Calculated properties

otherwise clean silicon(001)-2×1 with one carbon atom in the nearest like top site not bonded to the site, reaction SiH2Cl* → SiH2* + Cl* (decomposition of an adsorbed fragment; the group's Cl moves to a surface Si atom that is three or more bonds from its site, and its Si atom bonds to a surface Si atom that is two bonds from its site) at the two atoms of one dimer (Si-SiH2Cl and Si-Cl), lateral cell area of 2.36 nm² | rev-vdW-DF2//r2SCAN+rVV10 (remark: r2SCAN+rVV10 missed its lab check on barriers; a state with two lone dangling bonds may have a lower, spin-polarized form) | activation energy: 0.55 eV | backward reaction barrier: 0.87 eV